Computed values

SrCaMgAsBi (space group Cmc21) was studied in PBEsol (remark: doubtful: two programs disagree under PBEsol), where its hole conductivity effective mass (directional harmonic mean) equals 0.264 m₀.
BeCuGaSe<sub>3</sub> (space group Cm, no. 8) was studied in PBEsol+D3(BJ) (remark: doubtful), where its hole conductivity effective mass (directional harmonic mean) equals 0.305 m₀.
Within r2SCAN, In<sub>2</sub>Al<sub>5</sub>As<sub>5</sub>P<sub>2</sub> (space group R3m, no. 160) is found to have a hole conductivity effective mass (directional harmonic mean) of 0.320 m₀.
K<sub>3</sub>AgC<sub>4</sub>N<sub>4</sub> (space group R3c, no. 161) was studied in PBEsol (remark: doubtful), where its hole conductivity effective mass (directional harmonic mean) equals 7.626 m₀.
ordered Mg<sub>0.5</sub>Zn<sub>1.5</sub>GeO<sub>4</sub> (space group R-3m, no. 166) was studied in PBEsol, where its hole conductivity effective mass (directional harmonic mean) equals 1.210 m₀, its G<sub>VRH</sub> equals 75.57 GPa, its Young's modulus (Voigt–Reuss–Hill average) equals 199.1 GPa, its maximum phonon frequency at Γ (simulation cell) equals 730.1 1/cm, its formation energy referenced to the Fd-3m phases of Mg<sub>2</sub>GeO<sub>4</sub> and Zn<sub>2</sub>GeO<sub>4</sub> equals -3.566 meV/atom and its Poisson's ratio (Hill) equals 0.318.
LaSc<sub>3</sub>O<sub>6</sub> (space group R3, no. 146) was studied in vdW-DF-C09 (remark: doubtful), where its hole conductivity effective mass (directional harmonic mean) equals 2.190 m₀.
Sr<sub>2</sub>AgAs (space group R-3m, no. 166) was studied in LAK, where its hole conductivity effective mass (directional harmonic mean) equals 1.738 m₀.
ordered K<sub>0.5</sub>Rb<sub>1.5</sub>LiBi (space group Pm, no. 6) was studied in PBEsol (remark: doubtful), where its hole conductivity effective mass (directional harmonic mean) equals 2.360 m₀.
ZnBe4SSe4 (space group I-4m2) was studied in PBEsol, where its hole conductivity effective mass (directional harmonic mean) equals 0.412 m₀, its G<sub>VRH</sub> equals 48.26 GPa, its Young's modulus (Voigt–Reuss–Hill average) equals 120.4 GPa, its stiffness matrix element C11 equals 151.5 GPa and its stiffness matrix element C12 equals 28.57 GPa.
Within AM05, BeHg<sub>2</sub>Zn<sub>2</sub>S<sub>5</sub> (space group R3m, no. 160) is found to have a hole conductivity effective mass (directional harmonic mean) of 0.343 m₀.
ScLiO<sub>2</sub> (space group R-3m, no. 166) was studied in OFR2, where its hole conductivity effective mass (directional harmonic mean) equals 1.150 m₀.
K<sub>2</sub>LiScBr<sub>6</sub> (space group I4/m, no. 87) was studied in PBEsol (remark: doubtful), where its hole conductivity effective mass (directional harmonic mean) equals 1.588 m₀.
Within PBEsol+D3(BJ), Li<sub>2</sub>TlAlSe<sub>4</sub> (space group I-4, no. 82) is found to have a hole conductivity effective mass (directional harmonic mean) of 0.469 m₀.
TiSiO<sub>4</sub> (titanium orthosilicate) (space group Pnc2, no. 30) was studied in optB86b-vdW, where its hole conductivity effective mass (directional harmonic mean) equals 1.470 m₀.
SrGeN2O8 (space group C2/m) was studied in AM05 (remark: doubtful), where its hole conductivity effective mass (directional harmonic mean) equals 2.152 m₀.
Within SCAN+rVV10, Ti<sub>2</sub>CN<sub>4</sub> (space group P-3m1, no. 164) is found to have a hole conductivity effective mass (directional harmonic mean) of 1.101 m₀.